Task: estimate the r2SCAN meta-GGA result for Fe on Ge's site at the 30° Shockley partial in cubic Ge (space group Fd-3m, No. 227) (Burgers vector 1/6⟨112⟩, line along ⟨110⟩, glide plane (111), core structure: glide set, with its core atoms paired along the line, one defect per 16.1 Å of line) (remark: not checked against measurements).
Answer: Fermi level above the bulk VBM at which the defect in the bulk changes between charge states 0 and -1 0.04 eV

Task: estimate the r2SCAN meta-GGA result for Au on Ga's site at the Ga core of the 90° Shockley partial in cubic GaAs (space group F-43m, No. 216) (Burgers vector 1/6⟨112⟩, line along ⟨110⟩, glide plane (111), core structure: glide set, with the double-period reconstruction, one defect per 16.0 Å of line) (remark: not checked against measurements).
Answer: (+2/0) transition level above the bulk valence band maximum for the defect at the dislocation core 0.29 eV, Fermi level above the bulk VBM at which the defect in the bulk changes between charge states +1 and 0 0.02 eV, Fermi level above the bulk VBM at which the defect in the bulk changes between charge states 0 and -1 0.27 eV and Fermi level above the bulk VBM at which the defect in the bulk changes between charge states -1 and -2 0.57 eV

Task: estimate the r2SCAN meta-GGA result for Ti on In's site at the P core of the 90° Shockley partial in InP (space group F-43m) (Burgers vector 1/6⟨112⟩, line along ⟨110⟩, glide plane (111), core structure: glide set, with the double-period reconstruction, one defect per 16.7 Å of line) (remark: not checked against measurements).
Answer: (+1/0) transition level above the bulk valence band maximum for the defect at the dislocation core 0.58 eV, (0/-1) transition level above the bulk valence band maximum for the defect at the dislocation core 0.79 eV and Fermi level above the bulk VBM at which the defect in the bulk changes between charge states +1 and 0 0.66 eV

Task: estimate the HSE06 on r2SCAN geometries result for S on Si's site at the Lomer edge dislocation in cubic Si (space group Fd-3m, No. 227) (Burgers vector 1/2⟨110⟩, line along ⟨110⟩, glide plane (001), core structure: 5/7 ring, one defect per 15.4 Å of line) (remark: not checked against measurements; the crystal between the cell's cores is strongly sheared).
Answer: (+2/+1) transition level above the bulk valence band maximum for the defect at the dislocation core 0.53 eV, (+1/0) transition level above the bulk valence band maximum for the defect at the dislocation core 0.62 eV, Fermi level above the bulk VBM at which the defect in the bulk changes between charge states +2 and +1 0.55 eV and Fermi level above the bulk VBM at which the defect in the bulk changes between charge states +1 and 0 0.92 eV